Within PBE0@PBE, ordered SnS0.5Se0.5 in No. 38 is found to have a calculated band gap of 1.33 eV. ordered Hf0.5Zr0.5O2 in No. 166 (1.5 GPa) was studied in r2SCAN, where its lattice constant a equals 3.573 Å, its lattice constant c equals 17.50 Å, its density equals 8.589 g/cm³, its mean distance to the nearest neighbour equals 2.179 Å, its shortest distance from O to its first shell of neighbours equals 2.171 Å and its longest distance from O to its first shell of neighbours equals 2.204 Å. CsCdI2Br in Pmmm (+1.2% uniaxial strain along [010]) was studied in PBEsol, where its lowest optical phonon at the zone centre (negative if imaginary) equals 25.22 cm⁻¹ and its mean electronic relative permittivity equals 4.560. Within r2SCAN, Al2CuSiO6 in No. 187 (3 GPa) is found to have a density of states within about 0.2 eV of the Fermi level of 0.109 states/eV per atom.